Hf2TiNi2 (space group Immm) by DFT-PBEsol → heat of formation -0.3 eV/atom
FePd6Cu2 (space group Fmmm) by MACE-MPA-0 (machine-learned potential) → heat of formation -0.1 eV/atom